Computed values

We ran PBEsol on TiGe2 (P6222) and found that its density of electronic states g(E) within roughly 0.2 eV on either side of the Fermi level is 0.447 states/eV per atom.
We ran r2SCAN+rVV10 on CuScMg (P-62m) (in the unit cell of MgScRh) and found that its density of electronic states g(E) within roughly 0.2 eV on either side of the Fermi level is 0.865 states/eV per atom.